First-principles data

With transition-state theory with Eckart tunneling on PBE0-D3(BJ)//ωB97X-D3(BJ), we obtain for the gas-phase silylation Sc(Me-amd)Cp2 + SiH4 → Sc(Me-amd)(SiH3)Cp + CpH (Me-amd: N,N'-dimethylacetamidinate) (remark: not checked against measurements) a log10 of the bimolecular rate constant in cm³/(molecule·s) at 100 °C (high-pressure limit) of -36.9, a log10 of the bimolecular rate constant in cm³/(molecule·s) at 200 °C (high-pressure limit) of -32.0, a log10 of the bimolecular rate constant in cm³/(molecule·s) at 300 °C (high-pressure limit) of -28.8 and a log10 of the bimolecular rate constant in cm³/(molecule·s) at 400 °C (high-pressure limit) of -26.5.

With transition-state theory with Eckart tunneling on ωB97M-V//ωB97X-D3(BJ), we obtain for the isolated-molecule (gas-phase) reaction Al(N(CH3)2)3 + PH3 → Al(N(CH3)2)2(PH2) + HN(CH3)2 (remark: this method missed its lab check on rates) a log10 of the bimolecular rate constant in cm³/(molecule·s) at 100 °C (high-pressure limit) of -22.3, a log10 of the bimolecular rate constant in cm³/(molecule·s) at 200 °C (high-pressure limit) of -20.4, a log10 of the bimolecular rate constant in cm³/(molecule·s) at 300 °C (high-pressure limit) of -19.1 and a log10 of the bimolecular rate constant in cm³/(molecule·s) at 400 °C (high-pressure limit) of -18.1.

Calculations on the protolytic elimination of CH4 from AlH(CH3)F + HF to form AlHF2 in the gas phase with transition-state theory with Eckart tunneling on r2SCAN-D4//ωB97X-D3(BJ) (remark: the same calculation in ωB97M-V missed its lab check on rates; overstated, as the saddle lies below the reactants) yield a log10 of the bimolecular rate constant in cm³/(molecule·s) at 100 °C (high-pressure limit) of -9.3, a log10 of the bimolecular rate constant in cm³/(molecule·s) at 200 °C (high-pressure limit) of -9.5, a log10 of the bimolecular rate constant in cm³/(molecule·s) at 300 °C (high-pressure limit) of -9.9 and a log10 of the bimolecular rate constant in cm³/(molecule·s) at 400 °C (high-pressure limit) of -10.2.

Calculations on the vapor-phase ligand metathesis of Hf(CH3O)4 with SiH2Cl2 giving Hf(CH3O)3Cl and SiH2ClOCH3 with transition-state theory with Eckart tunneling on ωB97M-V//ωB97X-D3(BJ) (remark: not checked against measurements; overstated, as the saddle lies below the reactants) yield a log10 of the bimolecular rate constant in cm³/(molecule·s) at 100 °C (high-pressure limit) of -12.2, a log10 of the bimolecular rate constant in cm³/(molecule·s) at 200 °C (high-pressure limit) of -12.9, a log10 of the bimolecular rate constant in cm³/(molecule·s) at 300 °C (high-pressure limit) of -13.2 and a log10 of the bimolecular rate constant in cm³/(molecule·s) at 400 °C (high-pressure limit) of -13.4.

With transition-state theory with Eckart tunneling on PBE0-D3(BJ)//ωB97X-D3(BJ), we obtain for the gas-phase oxidative addition Ru(CH3)Cp(CO) + CH3OH → RuH(CH3O)(CH3)Cp(CO) (remark: the same calculation in ωB97M-V missed its lab check on rates; may be far slower at low pressure) a log10 of the bimolecular rate constant in cm³/(molecule·s) at 100 °C (high-pressure limit) of -19.6, a log10 of the bimolecular rate constant in cm³/(molecule·s) at 200 °C (high-pressure limit) of -18.7, a log10 of the bimolecular rate constant in cm³/(molecule·s) at 300 °C (high-pressure limit) of -18.1 and a log10 of the bimolecular rate constant in cm³/(molecule·s) at 400 °C (high-pressure limit) of -17.6.

Calculations on the oxidative addition RhCl(PF3)(g) + CH3OH(g) → RhH(CH3O)Cl(PF3)(g) with transition-state theory with Eckart tunneling on PW6B95-D3(BJ)//ωB97X-D3(BJ) (remark: the same calculation in ωB97M-V missed its lab check on rates; needs a change of spin, so may be far slower; another path, which needs no crossing of spins, may set the rate; may be far slower at low pressure) yield a log10 of the high-pressure-limit rate constant (cm³ molecule⁻¹ s⁻¹) for the singlet pathway at 100 °C of -17.8, a log10 of the high-pressure-limit rate constant (cm³ molecule⁻¹ s⁻¹) for the singlet pathway at 200 °C of -17.2, a log10 of the high-pressure-limit rate constant (cm³ molecule⁻¹ s⁻¹) for the singlet pathway at 300 °C of -16.8 and a log10 of the high-pressure-limit rate constant (cm³ molecule⁻¹ s⁻¹) for the singlet pathway at 400 °C of -16.4.

Calculations on ligand exchange between MoF5 and SiH3N(CH3)2 to give Mo(N(CH3)2)F4 and SiH3F in the gas phase with transition-state theory with Eckart tunneling on PW6B95-D3(BJ)//ωB97X-D3(BJ) (ωB97X-V for some structures) (remark: not checked against measurements; overstated, as the saddle lies below the reactants) yield a log10 of the bimolecular rate constant in cm³/(molecule·s) at 100 °C (high-pressure limit) of -9.6, a log10 of the bimolecular rate constant in cm³/(molecule·s) at 200 °C (high-pressure limit) of -10.2, a log10 of the bimolecular rate constant in cm³/(molecule·s) at 300 °C (high-pressure limit) of -11.1 and a log10 of the bimolecular rate constant in cm³/(molecule·s) at 400 °C (high-pressure limit) of -11.8.

With transition-state theory with Eckart tunneling on PW6B95-D3(BJ)//ωB97X-D3(BJ), we obtain for the gas-phase reaction CoCp2 + Si(NH2)4 → Co(NH2)Cp + Si(NH2)3(cyclo[CHCHCHCHCH]) (second reactant: a molecular model of an amino group; surface modeled: silicon nitride) (remark: not checked against measurements; another of the model's groups binds in the highest saddle, which may lie too low; needs a change of spin, so may be far slower; a path in another spin may be far faster) a log10 of the second-order rate constant (cm^3 molecule^-1 s^-1) for the S = 3/2 pathway at 100 °C in the infinite-pressure limit of -32.4, a log10 of the second-order rate constant (cm^3 molecule^-1 s^-1) for the S = 3/2 pathway at 200 °C in the infinite-pressure limit of -28.7, a log10 of the second-order rate constant (cm^3 molecule^-1 s^-1) for the S = 3/2 pathway at 300 °C in the infinite-pressure limit of -26.3 and a log10 of the second-order rate constant (cm^3 molecule^-1 s^-1) for the S = 3/2 pathway at 400 °C in the infinite-pressure limit of -24.6.

With transition-state theory with Eckart tunneling on PW6B95-D3(BJ)//ωB97X-D3(BJ), we obtain for the oxidative addition RhH(PF3)3(g) + CH4(g) → RhH2(CH3)(PF3)3(g) (remark: the same calculation in ωB97M-V missed its lab check on rates; may be far slower at low pressure) a log10 of the bimolecular rate constant in cm³/(molecule·s) at 100 °C (high-pressure limit) of -27.0, a log10 of the bimolecular rate constant in cm³/(molecule·s) at 200 °C (high-pressure limit) of -24.0, a log10 of the bimolecular rate constant in cm³/(molecule·s) at 300 °C (high-pressure limit) of -22.0 and a log10 of the bimolecular rate constant in cm³/(molecule·s) at 400 °C (high-pressure limit) of -20.6.

Calculations on the gas-phase abstraction Ir(EtCp)(CO)2 + O → Ir(cyclo[C(CH2CH2)CHCHCHCH])(CO)2 + OH with transition-state theory with Eckart tunneling on PBE0-D3(BJ)//ωB97X-D3(BJ) (remark: not checked against measurements) yield a log10 of the bimolecular rate constant in cm³/(molecule·s) at 100 °C (high-pressure limit) of -9.5, a log10 of the bimolecular rate constant in cm³/(molecule·s) at 200 °C (high-pressure limit) of -9.9, a log10 of the bimolecular rate constant in cm³/(molecule·s) at 300 °C (high-pressure limit) of -10.3 and a log10 of the bimolecular rate constant in cm³/(molecule·s) at 400 °C (high-pressure limit) of -10.5.

With transition-state theory with Eckart tunneling on ωB97M-V//ωB97X-D3(BJ), we obtain for the gas-phase ligand exchange TiHCpCl2 + SiH4 → TiH2CpCl + SiH3Cl (remark: not checked against measurements) a log10 of the bimolecular rate constant in cm³/(molecule·s) at 100 °C (high-pressure limit) of -27.0, a log10 of the bimolecular rate constant in cm³/(molecule·s) at 200 °C (high-pressure limit) of -24.2, a log10 of the bimolecular rate constant in cm³/(molecule·s) at 300 °C (high-pressure limit) of -22.3 and a log10 of the bimolecular rate constant in cm³/(molecule·s) at 400 °C (high-pressure limit) of -21.0.

Calculations on the protolytic elimination of HCl from SiHCl(OCH3)2 + CH3OH to form SiH(OCH3)3 in the gas phase with transition-state theory with Eckart tunneling on ωB97M-V//ωB97X-D3(BJ) (remark: this method missed its lab check on rates) yield a log10 of the bimolecular rate constant in cm³/(molecule·s) at 100 °C (high-pressure limit) of -22.2, a log10 of the bimolecular rate constant in cm³/(molecule·s) at 200 °C (high-pressure limit) of -20.7, a log10 of the bimolecular rate constant in cm³/(molecule·s) at 300 °C (high-pressure limit) of -19.7 and a log10 of the bimolecular rate constant in cm³/(molecule·s) at 400 °C (high-pressure limit) of -19.0.

Calculations on the gas-phase oxidative addition CoH(PF3)3 + CH3CH2I → CoH(C2H5)I(PF3)3 with transition-state theory with Eckart tunneling on PW6B95-D3(BJ)//ωB97X-D3(BJ) (remark: the same calculation in ωB97M-V missed its lab check on rates; may be far slower at low pressure; backside and radical paths weren't searched) yield a log10 of the bimolecular rate constant in cm³/(molecule·s) at 100 °C (high-pressure limit) of -21.1, a log10 of the bimolecular rate constant in cm³/(molecule·s) at 200 °C (high-pressure limit) of -20.0, a log10 of the bimolecular rate constant in cm³/(molecule·s) at 300 °C (high-pressure limit) of -19.2 and a log10 of the bimolecular rate constant in cm³/(molecule·s) at 400 °C (high-pressure limit) of -18.7.

Calculations on the gas-phase protolysis Sc(Me-amd)Cp2 + HCOOH → Sc(Me-amd)(HCOO)Cp + CpH (Me-amd: N,N'-dimethylacetamidinate) with transition-state theory with Eckart tunneling on ωB97M-V//ωB97X-D3(BJ) (remark: this method missed its lab check on rates) yield a log10 of the bimolecular rate constant in cm³/(molecule·s) at 100 °C (high-pressure limit) of -18.4, a log10 of the bimolecular rate constant in cm³/(molecule·s) at 200 °C (high-pressure limit) of -17.8, a log10 of the bimolecular rate constant in cm³/(molecule·s) at 300 °C (high-pressure limit) of -17.3 and a log10 of the bimolecular rate constant in cm³/(molecule·s) at 400 °C (high-pressure limit) of -16.9.

Calculations on the oxidative addition Mo(CO)5(g) + HBr(g) → MoHBr(CO)5(g) with transition-state theory with Eckart tunneling on PW6B95-D3(BJ)//ωB97X-D3(BJ) (remark: the same calculation in ωB97M-V missed its lab check on rates; part of the path wasn't followed, so the barrier may be higher; overstated, as the saddle lies below the reactants; may be far slower at low pressure) yield a log10 of the bimolecular rate constant in cm³/(molecule·s) at 100 °C (high-pressure limit) of -9.6, a log10 of the bimolecular rate constant in cm³/(molecule·s) at 200 °C (high-pressure limit) of -9.9, a log10 of the bimolecular rate constant in cm³/(molecule·s) at 300 °C (high-pressure limit) of -10.3 and a log10 of the bimolecular rate constant in cm³/(molecule·s) at 400 °C (high-pressure limit) of -10.6.

Calculations on the gas-phase protolysis AlF3 + CH3C(O)OH → Al(CH3C(O)O)F2 + HF with transition-state theory with Eckart tunneling on r2SCAN-D4//ωB97X-D3(BJ) (remark: the same calculation in ωB97M-V missed its lab check on rates; in ωB97M-V at 300 °C it's limited by collisions, so only an upper bound; overstated, as the saddle lies below the reactants; the pair may be trapped as a complex) yield a log10 of the bimolecular rate constant in cm³/(molecule·s) at 100 °C (high-pressure limit) of -9.4, a log10 of the bimolecular rate constant in cm³/(molecule·s) at 200 °C (high-pressure limit) of -9.4, a log10 of the bimolecular rate constant in cm³/(molecule·s) at 300 °C (high-pressure limit) of -9.5 and a log10 of the bimolecular rate constant in cm³/(molecule·s) at 400 °C (high-pressure limit) of -9.8.